Crystal & Theory & Remark & Breaking Zn-N bond distance at the TS [Å] & Q$_{ads}$^TS (Bader, net) [e] & Zero-point vibrational energy correction to the forward reaction barrier [eV] \\
\hline
the reaction Zn(N(CH3)2)* → Zn* + N(CH3)2* on Mo(110) & rev-vdW-DF2 & the saddle has no imaginary mode on a rigid slab; the barrier may be too low, as DFT didn't follow the whole path & 2.63 & -0.42 & -0.02 \\